Task: estimate the AM05 result for B2 ScAg [Pm-3m].
Answer: bulk modulus B0 94 GPa

Q: What does SCAN give for the Pb-Ga compound PbGa [I-4m2, tetragonal]?
A: The average volume per atom is 25 Å^3/atom.

Task: estimate the DFT-PBE result for the cadmium zinc oxide CdZnO2 [R3m, rhombohedral] (-1% isotropic strain within the (0001) plane) (remark: without LO-TO splitting).
Answer: maximum zone-center phonon frequency (no LO-TO splitting) 522 cm⁻¹

Task: estimate the DFT-PBE result for Co4Hf4Ge7 [I4/mmm] (-1% biaxial strain in the (001) plane).
Answer: a 13.07 angstrom, unit-cell edge length c 5.237 angstrom, density ρ 10.83 g/cc, average nearest-neighbor distance 2.519 angstrom, shortest Ge–neighbor distance in the first coordination shell 2.417 angstrom and maximum first-shell Ge–neighbour separation r_max 3.144 angstrom

Q: What does DFT-PBE give for scheelite-type W2LaNaO8 [I-4, tetragonal]?
A: The enthalpy of formation is -2.5 eV per atom.

Q: What does DFT-PBEsol give for the indium gallium arsenide InGa2As3 [Imm2, orthorhombic] (0.5 GPa)?
A: The average volume per atom is 24 Å^3/atom.

Task: estimate the DFT (r2SCAN) result for CdSbS2Br [C2/m, monoclinic] (ε_[100] = +3%, uniaxial).
Answer: calculated bandgap energy 1.9 eV

Q: What does DFT (r2SCAN) give for the Ti-W-Co-Al compound TiWCoAl [Pmmm, orthorhombic] (remark: doubtful: it includes the strain energy of another functional's geometry)?
A: The enthalpy of formation is -0.1 eV per atom.

Q: What does PET-OMat-S (machine-learned potential) give for Ru2GeSi [Pmn21]?
A: The bulk modulus B0 is 196 GPa.

Task: estimate the DFT-PBEsol result for β-Ge3N4 [P63/m, hexagonal] (initial symmetry P63/m).
Answer: a 8.094 angstrom, unit-cell edge length c 3.098 angstrom, density ρ 5.176 g/cc, average nearest-neighbor distance 1.846 angstrom and min. NN distance for Ge 1.843 angstrom
Experimentally, Ge3N4 (P63/m) has a = 8.028, c = 3.077 Å (β). Experimentally, Ge3N4 (phase not stated) has a density of 5.25 g/cm³ (300 K).

Q: What does hybrid DFT (HSE06) give for Sn2WS2Se4 [P3m1, trigonal]?
A: The calculated bandgap energy is 0.0 eV.

Q: What does GFN1-xTB (tight binding) give for 8H-SiC (ε_[11-20] = -1.5%, uniaxial)?
A: The conduction-band effective mass is 0.54 m_e.
Experiment gives unstrained SiC (α, wurtzite, P63mc) an electron mass of 0.6 m_e.